Computed values

* monoclinic ordered In$_{0.4}$Ga$_{0.6}$P (space group Cm), -2.4% [010] uniaxial strain: HSE06 hybrid DFT lattice constant a 13.22 Å, unit cell dimension b 3.879 Å, lattice constant c 9.813 Å, density 4.471 g/cm^3, average nearest-neighbor distance 2.394 Å, minimum first-shell coordination distance d$_{min}$ of P 2.358 Å